Crystal	Symmetry	Case	Method	DOS within ~0.2 eV of EF [states/eV per atom]
Ir2Rh	P-3m1	(0001) surface, 13.2 Å film	r2SCAN	1.214